Computed values

quartz (silicon(IV) oxide) (space group P3₂21, trigonal), pair made of aluminum replacing silicon and a vacant oxygen site, charge -1 by r²SCAN (remark: such values missed their lab check) -> initial-state ΔBE(O 1s) vs. defect-free crystal (single atom at r = 2.0 Å from defect center) -2.13 eV, oxygen 1s initial-state core-level shift (CLS) in binding energy with respect to the pristine crystal, for the one atom with the lower value among 2 inequivalent types 2.1 Å from the center of the defect -2.17 eV, O 1s BE shift vs. defect-free bulk in the initial-state approximation (single atom 2.1 Å from the defect centre, higher-valued of 2 environments at this distance) -2.09 eV, initial-state ΔBE(O 1s) vs. defect-free crystal (single atom at r = 2.9 Å from defect center) -1.23 eV, initial-state ΔBE(O 1s) vs. defect-free crystal (single atom at r = 3.0 Å from defect center) -1.14 eV, initial-state ΔBE(O 1s) vs. defect-free crystal (single atom at r = 3.1 Å from defect center) -1.09 eV
hafnium zirconate (space group Pc, monoclinic), pair made of carbon replacing oxygen and an interstitial hydrogen atom, polar orthorhombic phase, Hf and Zr in alternate (001) planes, charge -1, on the O site with 2 Hf at 2.12 to 2.24 Å and 2 Zr at 2.15 to 2.26 Å by r²SCAN (remark: such values missed their lab check) -> initial-state ΔBE(O 1s) vs. defect-free crystal (single atom at r = 2.3 Å from defect center) -0.19 eV, initial-state ΔBE(O 1s) vs. defect-free crystal (single atom at r = 2.4 Å from defect center) -0.35 eV, ΔE_B(O 1s) relative to the perfect crystal (initial state, mean of 2 atoms 2.6 Å from the defect centre) -0.27 eV, oxygen 1s initial-state core-level shift (CLS) in binding energy with respect to the pristine crystal, for the one atom with the lower value among 2 inequivalent types 3.0 Å from the center of the defect -0.17 eV, O 1s BE shift vs. defect-free bulk in the initial-state approximation (single atom 3.0 Å from the defect centre, higher-valued of 2 environments at this distance) -0.10 eV, initial-state ΔBE(O 1s) vs. defect-free crystal (single atom at r = 3.1 Å from defect center) -0.17 eV